compound; system; method; remark; ¹¹⁵In NMR quadrupolar coupling parameter C_Q [MHz]
low-density a-InGaZnO4 (ρ = 5.53 g/cm³); In atom (bonded to 5 O at 2.06 to 2.41 Å), quenched structure 7, no defects; LAK on r2SCAN geometries; "such values missed their lab check, which had only other elements; a learned potential made the glass"; 133